## InP, hydrogen–magnesium defect pair (H<sub>i</sub>–Mg<sub>In</sub>), defect charge 0, point group C3v
PBEsol at r2SCAN's lattice results
remark: the cell may be too small
length of the H–P bond at the defect center in a supercell of 64 lattice sites with single-k-point sampling: 1.429 angstrom
length of the Mg–H bond at the defect center in a supercell of 64 lattice sites with single-k-point sampling: 2.086 angstrom